Calculated properties

Crystal  Symmetry  Theory  Total magnetic moment per atom [μB/atom]
TeSeO$_{4}$  Ima2  r²SCAN+rVV10  0.0
YBe$_{4}$Al$_{4}$P$_{8}$  P$\bar{3}$m1  r²SCAN  0.0
InTaS$_{2}$  P$\bar{6}$m2  r²SCAN  0.0
ZnMoN$_{2}$  P6$_{3}$mc  r²SCAN  0.0